DFT results

According to HISS, Tc on Al's site in wurtzite AlN (space group P63mc) (net spin 2 μB at charge +2 and 1 μB at charge +1) (remark: such values missed their lab check) has a PL band width W(0 K) for electron capture by the +2 state of 0.51 eV and a full width at half maximum of the emission band at 0 K for hole capture at charge +1 of 0.51 eV.
According to HISS, the Cu_Zn-H_i associate in wurtzite ZnO (net spin moment: 1 μB for charge +1, 0 μB for charge 0) (remark: such values missed their lab check) has a full width at half maximum of the emission band at 0 K for hole capture at charge 0 of 0.45 eV.
At the DD-r²SCAN level, Sc on Hf's site next to interstitial Cu in monoclinic HfO2 (space group P21/c) (net spin 1 μB at charge +1 and 0 μB at charge 0) (remark: the host also self-traps holes; such values missed their lab check) shows a full width at half maximum of the emission band at 0 K for hole capture at charge 0 of 0.50 eV.
According to HSE06, P on N's site next to a vacancy of Ga in wurtzite GaN (space group P63mc) (net spin 1 μB at charge -2 and 0 μB at charge -3) (remark: the same atoms are lower as another defect; such values missed their lab check) has a full width at half maximum of the emission band at 0 K for hole capture at charge -3 of 0.35 eV.
According to DD-r²SCAN, N_O in cubic In2O3 (net spin moment: 0 μB for charge +5, 1 μB for charge +4) (remark: it has rearranged away from the named sites; an unsure charge correction; the same atoms are lower as another defect; such values missed their lab check) has a PL band width W(0 K) for electron capture by the +5 state of 0.53 eV.
At the r2SCAN level, the Al_Si-Si_N associate in beta-Si3N4 (space group P63/m) (nitrogen site having 3 silicon neighbours, mean distance 1.74 Å, excess of spin-up over spin-down worth 0 μB at charge 0 and 1 μB at charge -1, charge 0 relaxed to a metastable form) (remark: one charge is never the lowest (negative U); the pair isn't bound at some charges; such values missed their lab check) shows a PL band width W(0 K) for electron capture by the 0 state of 0.61 eV and a full width at half maximum of the emission band at 0 K for hole capture at charge -1 of 0.53 eV.
At the HSE06 level, the La_Zr-Vac_O associate in ZrHfO4 (space group Pc) (O site, CN = 1 Hf + 2 Zr, ⟨d⟩ = 2.11 Å, M = 0 μB (q = +1) and 1 μB (q = 0)) (remark: the host also self-traps holes; such values missed their lab check) shows a full width at half maximum of the emission band at 0 K for hole capture at charge 0 of 0.51 eV.
At the HSE06 level, interstitial N in BN (space group F-43m) (net spin 1 μB at charge 0 and 0 μB at charge -1) (remark: such values missed their lab check) shows a PL band width W(0 K) for electron capture by the 0 state of 0.69 eV.
According to HISS, Hg_Al in α-Al2O3 (space group R-3c) (net spin moment: 1 μB for charge +2, 2 μB for charge +1) (remark: such values missed their lab check) has a PL band width W(0 K) for electron capture by the +2 state of 0.74 eV.
According to r2SCAN, Ti_W in 2H-WSe2 (net spin moment: 0 μB for charge 0, 1 μB for charge -1) (remark: the spin is unsure; such values missed their lab check) has a PL band width W(0 K) for electron capture by the 0 state of 0.03 eV and a full width at half maximum of the emission band at 0 K for hole capture at charge -1 of 0.03 eV.
At the HSE06 level, the Mg_Zn-N_O associate in monoclinic ZnGaInO4 (space group P2/m) (cation-ordered structure, O site coordinated by 2 Ga + 2 Zn (mean distance 2.03 Å), total magnetic moment 1 μB for q = 0 and 0 μB for q = -1) (remark: the pair isn't bound at some charges; such values missed their lab check) shows a full width at half maximum of the emission band at 0 K for hole capture at charge -1 of 0.47 eV.
According to HSE06, Vac_P in cubic GaP (net spin moment: 0 μB for charge +3, 1 μB for charge +2) (remark: one charge is never the lowest (negative U); such values missed their lab check) has a PL band width W(0 K) for electron capture by the +3 state of 0.15 eV.
At the HISS level, Ru on Cd's site in zinc-blende CdTe (space group F-43m) (net spin 4 μB at charge 0 and 3 μB at charge -1) (remark: such values missed their lab check) shows a PL band width W(0 K) for electron capture by the 0 state of 0.11 eV and a full width at half maximum of the emission band at 0 K for hole capture at charge -1 of 0.11 eV.
At the DD-r²SCAN level, the Sb_Si-Sb_Si associate in diamond cubic Si (space group Fd-3m) (net spin moment: 0 μB for charge +2, 1 μB for charge +1) (remark: the pair isn't bound at some charges; depends on the cell's size; such values missed their lab check) shows a PL band width W(0 K) for electron capture by the +2 state of 0.04 eV and a full width at half maximum of the emission band at 0 K for hole capture at charge +1 of 0.05 eV.
According to DD-r²SCAN, Sb_Y in cubic Y2O3 (6-fold O-coordinated Y site, mean distance 2.28 Å, total magnetic moment 1 μB for q = +1 and 0 μB for q = 0) (remark: one charge is never the lowest (negative U); the host also self-traps holes; such values missed their lab check) has a full width at half maximum of the emission band at 0 K for hole capture at charge 0 of 0.56 eV.
According to DD-r²SCAN, the Li_Ga-H_i associate in monoclinic Ga2O3 (4-fold O-coordinated Ga site, mean distance 1.84 Å, total magnetic moment 1 μB for q = 0 and 0 μB for q = -1) (remark: the host also self-traps holes; such values missed their lab check) has a full width at half maximum of the emission band at 0 K for hole capture at charge -1 of 0.57 eV.
At the HSE06 level, Ba on Zr's site in monoclinic ZrO2 (space group P21/c) (net spin 1 μB at charge -1 and 0 μB at charge -2) (remark: one charge is never the lowest (negative U); such values missed their lab check) shows a PL band width W(0 K) for electron capture by the -1 state of 0.59 eV.
At the HSE06 level, Pd on Ti's site in rutile TiO2 (space group P42/mnm) (net spin 1 μB at charge -1 and 2 μB at charge -2) (remark: a lower electronic state was found; depends on the cell's size; the host also self-traps holes; such values missed their lab check) shows a full width at half maximum of the emission band at 0 K for hole capture at charge -2 of 0.56 eV.
At the HISS level, Re_Ti in tetragonal TiSrO3 (space group I4/mcm) (net spin moment: 2 μB for charge +1, 3 μB for charge 0) (remark: depends on the cell's size; may include a distortion of the host itself; such values missed their lab check) shows a full width at half maximum of the emission band at 0 K for hole capture at charge 0 of 0.60 eV.
According to HISS, Hg on Sn's site in rutile SnO2 (space group P42/mnm) (net spin 1 μB at charge -1 and 0 μB at charge -2) (remark: such values missed their lab check) has a full width at half maximum of the emission band at 0 K for hole capture at charge -2 of 0.46 eV.
According to HISS, the Mg_Si-Mg_Si associate in 4H-SiC (hk configuration on the Si sublattice, M = 2 μB (q = 0) and 3 μB (q = -1), metastable geometry in the 0 charge state) (remark: may be a broken-symmetry spin state; the spin is unsure; such values missed their lab check) has a PL band width W(0 K) for electron capture by the 0 state of 0.40 eV.
According to HSE06, Vac_As in cubic BAs (net spin moment: 0 μB for charge +1, 1 μB for charge 0) (remark: the same atoms are lower as another defect; such values missed their lab check) has a PL band width W(0 K) for electron capture by the +1 state of 0.10 eV and a full width at half maximum of the emission band at 0 K for hole capture at charge 0 of 0.10 eV.
According to HISS, N_O in cubic Cu2O (space group Pn-3m) (net spin moment: 1 μB for charge 0, 0 μB for charge -1) (remark: such values missed their lab check) has a PL band width W(0 K) for electron capture by the 0 state of 0.14 eV.
At the r2SCAN level, Cl_C in cubic diamond (C) (net spin moment: 2 μB for charge +1, 3 μB for charge 0) (remark: the spin is unsure; such values missed their lab check) shows a PL band width W(0 K) for electron capture by the +1 state of 0.47 eV.
At the DD-r²SCAN level, Re on In's site in zinc-blende InP (space group F-43m) (net spin 1 μB at charge +1 and 0 μB at charge 0) (remark: such values missed their lab check) shows a PL band width W(0 K) for electron capture by the +1 state of 0.12 eV and a full width at half maximum of the emission band at 0 K for hole capture at charge 0 of 0.11 eV.
According to HISS, Os on Ge's site in rutile GeO2 (space group P42/mnm) (net spin 2 μB at charge 0 and 1 μB at charge -1) (remark: such values missed their lab check) has a full width at half maximum of the emission band at 0 K for hole capture at charge -1 of 0.61 eV.
According to r2SCAN, B_i in α-quartz SiO2 (space group P3221) (total magnetic moment 0 μB for q = +1 and 1 μB for q = 0, metastable configuration at q = +1) (remark: one charge is never the lowest (negative U); such values missed their lab check) has a PL band width W(0 K) for electron capture by the +1 state of 0.61 eV and a full width at half maximum of the emission band at 0 K for hole capture at charge 0 of 0.59 eV.
According to HSE06, F_O in hexagonal La2O3 (6-fold La-coordinated O site, mean distance 2.73 Å, total magnetic moment 0 μB for q = +1 and 1 μB for q = 0) (remark: the host also self-traps holes; such values missed their lab check) has a full width at half maximum of the emission band at 0 K for hole capture at charge 0 of 0.48 eV.
According to DD-r²SCAN, Ir_Ga in ZB GaAs (net spin moment: 2 μB for charge 0, 3 μB for charge -1) (remark: the spin is unsure; such values missed their lab check) has a PL band width W(0 K) for electron capture by the 0 state of 0.11 eV.